First-principles data

1. TiTaZn2 (P4/mmm): r2SCAN electric field gradient Vzz at Ti 1.82 ×10²¹ V/m², η of the EFG at Ti 0.00, magnitude of CQ(Ti) 10.8 MHz, max. NQR freq. (Ti) 2.32 MHz, electric field gradient Vzz at Ta 20.1 ×10²¹ V/m², η of the EFG at Ta 0.00
2. Cs2AgU2S6 (C2/m): r2SCAN+rVV10 electric field gradient Vzz at Cs -13.8 ×10²¹ V/m², η of the EFG at Cs 0.22, magnitude of CQ(Cs) 1.15 MHz, max. NQR freq. (Cs) 0.245 MHz, electric field gradient Vzz at Ag 2.83 ×10²¹ V/m², η of the EFG at Ag 0.19
3. C20H28CoN4O12 (P-1): r2SCAN+rVV10 electric field gradient Vzz at Co -15.4 ×10²¹ V/m², η of the EFG at Co 0.60, magnitude of CQ(Co) 156 MHz, max. NQR freq. (Co) 32.2 MHz
4. KOH·4H2O (P21/c): r2SCAN+rVV10 electric field gradient Vzz at K 2.65 ×10²¹ V/m², η of the EFG at K 0.49, magnitude of CQ(K) 3.87 MHz, max. NQR freq. (K) 2.01 MHz